Hf₂PdIr [Fm3̄m], in the Hf₂MnIr lattice
functional: LDA
density of electronic states g(E) within roughly 0.2 eV on either side of the Fermi level: 0.723 states/eV per atom

ScTiAl₆ [P6̄m2]
functional: HSE06
density of electronic states g(E) within roughly 0.2 eV on either side of the Fermi level: 0.290 states/eV per atom

TaRu₅Si₄ [P4/mmm]
functional: PBEsol+SOC
remark: doubtful
density of electronic states g(E) within roughly 0.2 eV on either side of the Fermi level: 0.337 states/eV per atom

Ti₃VSi₂ [Cmmm]
functional: PBEsol
density of electronic states g(E) within roughly 0.2 eV on either side of the Fermi level: 0.756 states/eV per atom
arithmetic mean of the Voigt and Reuss shear moduli: 70.59 GPa
modulus of elasticity (Hill average): 183.8 GPa
Drude plasma energy ħω_p averaged over directions: 3.377 eV
directionally averaged resistivity–mean free path product: 12.75 10⁻¹⁶ Ω m²
polycrystalline Poisson's ratio ν (Hill average): 0.302

Zn₃PdAg [C2/c], under 2.5 GPa pressure
functional: PBEsol
density of electronic states g(E) within roughly 0.2 eV on either side of the Fermi level: 0.281 states/eV per atom

AlB2-type zirconium diboride [P6/mmm], uniaxially strained by -0.8% along [11̄00]
functional: AM05
density of electronic states g(E) within roughly 0.2 eV on either side of the Fermi level: 0.100 states/eV per atom

WMnNiAl [F-43m], +1.5% shear strain between [001] and [110]
functional: HSE06
density of electronic states g(E) within roughly 0.2 eV on either side of the Fermi level: 0.628 states/eV per atom
average Fermi velocity: 4.181 10⁵ m/s
energy relative to the unstrained structure: 1.269 meV atom⁻¹
tangential stress: 2.143 GPa

orthorhombic NiGe [Pnma]
functional: PBEsol
density of electronic states g(E) within roughly 0.2 eV on either side of the Fermi level: 0.304 states/eV per atom

Rh₃PtAl₄ [Pmmm]
functional: BEEF-vdW
density of electronic states g(E) within roughly 0.2 eV on either side of the Fermi level: 0.290 states/eV per atom

ScTa₃Zr₂ [P6̄2m], in the ScHf₃Zr₂ lattice
functional: PBEsol
density of electronic states g(E) within roughly 0.2 eV on either side of the Fermi level: 1.335 states/eV per atom
Drude plasma energy ħω_p averaged over directions: 3.022 eV
ab-plane unscreened plasma frequency: 2.852 eV
c-axis Drude plasma frequency: 3.336 eV
directionally averaged resistivity–mean free path product: 13.08 10⁻¹⁶ Ω m²
in-plane ρ_0 × λ (⊥ c): 15.83 10⁻¹⁶ Ω m²

Cu3S2 [R32]
functional: WC
density of electronic states g(E) within roughly 0.2 eV on either side of the Fermi level: 1.025 states/eV per atom

TaNi₅ [Cmmm]
functional: rev-vdW-DF2
density of electronic states g(E) within roughly 0.2 eV on either side of the Fermi level: 0.798 states/eV per atom